DFT results

film of MoP(10-10) on PbSe(100) by r2SCAN+rVV10 (remark: this method failed a lab check: work of separation) → work of separation W_sep 0.89 J m-2
film of Cu2ZnGeTe4(100) on rhombohedral CuAlO2(01-12) by r2SCAN+rVV10 → work of separation W_sep 0.33 J m-2, minimum distance across the interface d_min 2.96 Å, interface dipole -0.24 eV
BaSO4(001) covered by CuAu(101) by r2SCAN+rVV10 (remark: this method failed a lab check: a work of adhesion's change between two substrates) → work of separation W_sep 0.48 J m-2, effective work of adhesion min(W_sep, 2γ_metal) 0.48 J m-2, contact angle 131 deg
SrMoO4(112) covered by Ag(111) by r2SCAN+rVV10 (remark: this method failed a lab check: a work of adhesion's change between two substrates) → work of separation W_sep 0.58 J m-2, effective work of adhesion min(W_sep, 2γ_metal) 0.58 J m-2, contact angle 122 deg
film of BaNbO3(100) on CuS2(100) by r2SCAN+rVV10 → work of separation W_sep 1.74 J m-2, minimum distance across the interface d_min 3.09 Å, work function difference (BaNbO3 minus CuS2) -3.00 eV
film of TiIr3(110) on WSi2(001) by r2SCAN+rVV10 → work of separation W_sep 5.66 J m-2, minimum distance across the interface d_min 2.19 Å, work function difference (TiIr3 minus WSi2) 0.19 eV
HfGeO4(112) covered by Ir(001) by r2SCAN+rVV10 (remark: this method failed a lab check: a work of adhesion's change between two substrates) → work of separation W_sep 2.22 J m-2, effective work of adhesion min(W_sep, 2γ_metal) 2.22 J m-2, contact angle 112 deg
F-43m InSb(110) on P-4m2 InGaSb2(100) [zincblende (110)] by r2SCAN+rVV10 → ideal work of separation 1.18 J m-2, closest atomic contact across the interface 2.65 Å, interface dipole -0.15 eV
Fm-3m NdSe(100) on I41/amd YSi2(001) by r2SCAN+rVV10 → work of separation W_sep 1.39 J m-2, minimum distance across the interface d_min 2.83 Å, work function difference (NdSe minus YSi2) -1.91 eV
film of PtF4(010) on hexagonal MoTe2(0001) by r2SCAN+rVV10 → work of separation W_sep 0.63 J m-2, minimum distance across the interface d_min 2.74 Å, interface dipole 4.59 eV
TiN(110) covered by Zn(0001) by r2SCAN+rVV10 → work of separation W_sep 2.22 J m-2, effective work of adhesion min(W_sep, 2γ_metal) 1.15 J m-2, contact angle 0 deg, separation between the metal and substrate slabs 2.24 Å
film of MoSe2(0001) on LaCuOSe(100) by r2SCAN+rVV10 → work of separation W_sep 0.45 J m-2, minimum distance across the interface d_min 3.24 Å, interface dipole 0.44 eV
Pmn21 WTe2(001) on Pnma BaCO3(001) by r2SCAN+rVV10 (remark: this method failed a lab check: work of separation) → work of separation W_sep 0.32 J m-2
film of Co2Si(101) on CdGeAs2(110) by r2SCAN+rVV10 (remark: this method failed a lab check: work of separation) → work of separation W_sep 2.48 J m-2
film of Cu3Al(100) on Sn(100) by r2SCAN+rVV10 → work of separation W_sep 1.75 J m-2, minimum distance across the interface d_min 2.61 Å, work function difference (Cu3Al minus Sn) 0.89 eV
film of FePd(100) on Bi2Se3(0001) by r2SCAN+rVV10 (remark: this method failed a lab check: work of separation) → work of separation W_sep 1.32 J m-2
I-43d Y2C3(100) on I41/amd BaCu2O2(001) by r2SCAN+rVV10 (remark: this method failed a lab check: work of separation) → work of separation W_sep 2.32 J m-2
film of CoSn2(110) on Y2SiO5(20-1) by r2SCAN+rVV10 (remark: this method failed a lab check: work of separation) → work of separation W_sep 0.69 J m-2
Be(0001) on LaScO3(100) (orthorhombic perovskite structure) by r2SCAN+rVV10 (remark: this method failed its lab check) → work of separation W_sep 1.43 J m-2, effective work of adhesion min(W_sep, 2γ_metal) 1.43 J m-2, contact angle 107 deg
film of ZnSe(110) on CaMg2N2(10-11) by r2SCAN+rVV10 → work of separation W_sep 0.56 J m-2, minimum distance across the interface d_min 1.96 Å, interface dipole 1.47 eV
PbWO4(101) covered by Ni(111) by r2SCAN+rVV10 (remark: this method failed a lab check: a work of adhesion's change between two substrates) → work of separation W_sep 0.78 J m-2, effective work of adhesion min(W_sep, 2γ_metal) 0.78 J m-2, contact angle 133 deg
film of IrO2(101) on CoPt(101) by r2SCAN+rVV10 → work of separation W_sep 3.13 J m-2, minimum distance across the interface d_min 1.84 Å, work function difference (IrO2 minus CoPt) 0.22 eV
film of LaAsTe(001) on MgTiO3(0001) by r2SCAN+rVV10 → work of separation W_sep 1.02 J m-2, minimum distance across the interface d_min 2.58 Å, interface dipole 1.30 eV
film of Pd7Se2(10-1) on Pt2B(0001) by r2SCAN+rVV10 → work of separation W_sep 2.97 J m-2, minimum distance across the interface d_min 2.48 Å, work function difference (Pd7Se2 minus Pt2B) -0.50 eV
film of Mg3BN3(10-10) on MoO3(100) by r2SCAN+rVV10 → work of separation W_sep 0.74 J m-2, minimum distance across the interface d_min 2.04 Å, interface dipole -2.37 eV
film of RbErS2(0001) on MgTe2(110) by r2SCAN+rVV10 → work of separation W_sep 0.35 J m-2, minimum distance across the interface d_min 3.54 Å, interface dipole -3.27 eV
film of NbRh3(111) on LaZn5(0001) by r2SCAN+rVV10 → work of separation W_sep 4.27 J m-2, minimum distance across the interface d_min 2.57 Å, work function difference (NbRh3 minus LaZn5) 0.40 eV
R3m GeTe(11-20) on I-42m Cu2ZnGeSe4(101) by r2SCAN+rVV10 → work of separation W_sep 0.62 J m-2, minimum distance across the interface d_min 2.41 Å, interface dipole -0.45 eV
Mo-terminated Mo2B(001) covered by Sn(100) by r2SCAN+rVV10 → work of separation W_sep 3.25 J m-2, effective work of adhesion min(W_sep, 2γ_metal) 1.19 J m-2, contact angle 0 deg, separation between the metal and substrate slabs 2.25 Å
film of BaMoO3(100) on Ba3SnO(100) by r2SCAN+rVV10 → work of separation W_sep 2.68 J m-2, minimum distance across the interface d_min 2.13 Å, work function difference (BaMoO3 minus Ba3SnO) 0.36 eV
CaF2(110) covered by Be(0001) by r2SCAN+rVV10 (remark: this method failed a lab check: a work of adhesion's change between two substrates) → work of separation W_sep 0.52 J m-2, effective work of adhesion min(W_sep, 2γ_metal) 0.52 J m-2, contact angle 138 deg
film of AuSn4(010) on NdOCl(001) by r2SCAN+rVV10 (remark: this method failed a lab check: work of separation) → work of separation W_sep 0.28 J m-2